Calculated properties

At the GFN1-xTB (tight binding) level, gray tin (Sn) shows an energy relative to the β-Sn phase of 642.6 meV per atom.